First-principles data

Within r²SCAN+rVV10, tetragonal Ga4SnSb2Te (space group I-42m, no. 121) is found to have a κ_L along the highest-κ direction at 300 K (r2SCAN, BTE) of 14.89 W/m-K.
rhombohedral In2Ti6Si2O(PO4)12 (space group R-3, no. 148) was studied in DFT (r2SCAN), where its ΔE_f equals -2.68 eV/atom.
hexagonal SrAs2O6 (space group P6_3/mcm, no. 193) was studied in DFT (r2SCAN), where its cell volume per atom equals 12.5 Å3/atom.
tetragonal GdPd2O4 (space group I4_1/a, no. 88) (gap: HSE06) was studied in an index that was given by hand (remark: with an index that was given by hand), where its best focus (BF) difference between two pitches on the photomask equals 8.6 nm, its film thickness required to reach an optical density of 3 at 193 nm equals 178 nm, its photomask dense-line image contrast equals 99.8 %, its optical constant n of the film at a wavelength of 193 nm equals 1.50 and its film extinction coefficient at 193 nm equals 0.60.